Calculated properties

Within PBEsol on HSE06 geometries, gallium on the titanium site in rutile TiO2 (charge 0, spin 1/2, about C1 symmetry, nucleus: Ti with 6 O at 1.91 to 2.02 Å, 4.57 Å from the atom with the most spin) is found to have a ⁴⁷Ti isotropic hyperfine coupling constant of 0.01 MHz, an A_dip(⁴⁷Ti) (A∥ = A_iso + 2A_dip) of -0.11 MHz, a ⁴⁷Ti quadrupolar coupling constant of -15.7 MHz and a Voronoi spin population of the atom of -0.001 electrons. Within DD-PBE0 on HSE06 geometries, a vacancy of Ti in tetragonal SrTiO3 (I4/mcm) (charge -1, spin 1/2, about C1 symmetry, nucleus: Ti with 6 O at 1.78 to 2.39 Å, 3.39 Å from the atom with the most spin) (remark: this charge is never the stable one; the state is in doubt; some of the distortion may be the host's own) is found to have a ⁴⁷Ti isotropic hyperfine coupling constant of -0.32 MHz, an A_dip(⁴⁷Ti) (A∥ = A_iso + 2A_dip) of -0.91 MHz, a ⁴⁷Ti quadrupolar coupling constant of 40.9 MHz and a Voronoi spin population of the atom of 0.005 electrons.